According to ωB97M-V//PBE0-D3(BJ), the gas-phase reaction SnF4(PMe3) → SnF4 + PMe3 (remark: not checked against measurements) has a bond-breaking enthalpy at 298 K of 129.9 kJ/mol, a reaction free energy at 298 K and 1 bar of 85 kJ/mol, a reaction free energy at 500 K and 1 bar of 52 kJ/mol and a reaction free energy at 700 K and 1 bar of 18 kJ/mol.

According to CCSD(T)//PBE0-D3(BJ), the gas-phase reaction InCl2(OH) → InCl(OH) + Cl (remark: not checked against measurements) has a bond-breaking enthalpy at 298 K of 358.5 kJ/mol.

According to r2SCAN-D4//PBE0-D3(BJ), the gas-phase reaction In(NMe2)2 → In(NMe2) + NMe2 (remark: not checked against measurements) has a bond-breaking enthalpy at 298 K of 72.2 kJ/mol.

At the CCSD(T)//PBE0-D3(BJ) level, the gas-phase reaction BMe2(dmae) → BMe2 + dmae (dmae: 2-dimethylaminoethoxo) (remark: not checked against measurements) shows a bond-breaking enthalpy at 298 K of 597.4 kJ/mol.

At the ωB97M-V//PBE0-D3(BJ) level, the gas-phase reaction Ni(dmap)2 → Ni(dmap) + dmap (dmap: 1-dimethylamino-2-propoxo) (remark: not checked against measurements; unsure, as CCSD(T) disagrees; a ground state's spin is unsure) shows a bond-breaking enthalpy at 298 K of 438.6 kJ/mol, a reaction free energy at 298 K and 1 bar of 365 kJ/mol, a reaction free energy at 500 K and 1 bar of 314 kJ/mol and a reaction free energy at 700 K and 1 bar of 264 kJ/mol.

At the CCSD(T)//PBE0-D3(BJ) level, the gas-phase reaction WOF4(OH2) → WOF4 + H2O shows a bond-breaking enthalpy at 298 K of 73.3 kJ/mol.

At the ωB97M-V//PBE0-D3(BJ) level, the gas-phase reaction SnMe2(OH)2 → SnMe(OH)2 + Me shows a bond-breaking enthalpy at 298 K of 285.8 kJ/mol, a reaction free energy at 298 K and 1 bar of 238 kJ/mol, a reaction free energy at 500 K and 1 bar of 205 kJ/mol and a reaction free energy at 700 K and 1 bar of 172 kJ/mol.

At the r2SCAN-D4//PBE0-D3(BJ) level, the gas-phase reaction SiH2(NHtBu)2 → SiH(NHtBu)2 + H shows a bond-breaking enthalpy at 298 K of 370.8 kJ/mol.